{"formula": "a Si dangling bond (backed by three O) near the interface of SiO2 on the polar faces of 4H-SiC", "case": "4.6 Å into the amorphous SiO2 from interface 1, the Si face, (0001), of 4H-SiC against SiO2, total charge 0, reaction: Si-H + H′2 → Si-H′ + HH′", "xc": "HSE06", "remark": "one path at one site in one model; this method missed its lab check", "energy of the initial state relative to the neutral passivated site alone and H2 in the gas [eV]": 0.05, "energy of the transition state relative to the neutral passivated site alone and H2 in the gas [eV]": 2.90, "energy of the final state relative to the neutral passivated site alone and H2 in the gas [eV]": 0.07}
{"formula": "bare α-Al2O3(0001)", "case": "surface Al atom (bonded to 3 O, and to F of the adsorbate; 0.7 Å above the adsorbate-free surface's top heavy atom; one of 2 alike) beside reacted MoF6 (split into F4Mo (on Al and O) and 2 × F (on Al)), coverage 0.73 per nm²", "xc": "PBEsol ΔSCF on r2SCAN+rVV10 geometries", "remark": "its lab check passed, but had no case like this; its calibration, in a metal, may not carry over; other products may be lower", "core-level Al 2p3/2 binding energy (from the vacuum level of the adsorbate-free surface, calibrated to one measured line) [eV]": 78.72}
{"formula": "cyclo[CH₂CH₂CH₂CH₂CH₂]* → cyclo[CH₂CH₂CH₂CH₂CH]* + H* on Si-terminated PtSi(011) (b < a < c)", "xc": "r2SCAN+rVV10//rev-vdW-DF2", "remark": "the same calculation in rev-vdW-DF2 missed its lab check", "activation barrier from the adsorbed reactant [eV]": 1.01, "energy of the transition state relative to the gas-phase reactant [eV]": 0.53}
{"formula": "CH₂OH on Mo(110) in the presence of preadsorbed Cp (2.3 × 10¹⁴ cm⁻²)", "case": "slab cell with a surface area of 1.75 nm²", "xc": "r2SCAN+rVV10//rev-vdW-DF2", "remark": "the same calculation in rev-vdW-DF2 missed its lab check on clean surfaces", "formation energy (against CH4(g), H2O(g) and H2(g)) [eV]": 0.63}